Computed values

compound & symmetry & system & method & remark & result \\
\hline
Pt2FeNb & P4/mmm & - & MS-B86bl & - & mean density of states in a window of roughly ±0.2 eV centred on EF 0.592 states/eV per atom; ⟨vF⟩ 2.893 10⁵ m/s; near-EF spin polarization 8.15 %; highest spin magnetic moment among all atomic sites 1.927 μ_B \\
AlVTi2N2 & Imm2 & - & PBEsol & doubtful: the average over energy may be far from the value at the Fermi level itself, and can even change the other way & mean density of states in a window of roughly ±0.2 eV centred on EF 0.615 states/eV per atom \\
CoNb2 & I4/mmm & - & LDA & - & mean density of states in a window of roughly ±0.2 eV centred on EF 1.090 states/eV per atom; ⟨vF⟩ 2.645 10⁵ m/s; near-EF spin polarization -4.52 %; highest spin magnetic moment among all atomic sites 0.252 μ_B \\
AuSr2Sb & P4/mmm & - & LDA & - & mean density of states in a window of roughly ±0.2 eV centred on EF 0.297 states/eV per atom; ⟨vF⟩ 6.505 10⁵ m/s; energy relative to the Fm-3m phase 75.92 meV per atom; GH 27.08 GPa; E_Hill 69.30 GPa; νH 0.280 \\
Pd2TiSc & P4/mmm & - & r2SCAN & - & mean density of states in a window of roughly ±0.2 eV centred on EF 1.087 states/eV per atom; ⟨vF⟩ 3.396 10⁵ m/s; Drude plasma energy ħω_p averaged over directions 5.075 eV; basal-plane Drude plasma energy ħω_p 5.418 eV; c-axis Drude plasma frequency 4.308 eV; directionally averaged resistivity–mean free path product 7.821 10⁻¹⁶ Ω m² \\
In2Y2S & R-3m & -1% biaxial strain in the (0001) plane & PBEsol & - & mean density of states in a window of roughly ±0.2 eV centred on EF 0.611 states/eV per atom; strain energy Es 1.376 meV per atom; average in-plane stress (σxx + σyy)/2 (tensile > 0) -0.914 GPa \\
CuNiSr2Sb2 & P-6m2 & - & r2SCAN+rVV10 & - & mean density of states in a window of roughly ±0.2 eV centred on EF 0.532 states/eV per atom \\
full-Heusler Mn2VSi & - & at 7.5 GPa & r2SCAN+rVV10 & - & mean density of states in a window of roughly ±0.2 eV centred on EF 0.741 states/eV per atom; ⟨vF⟩ 2.694 10⁵ m/s \\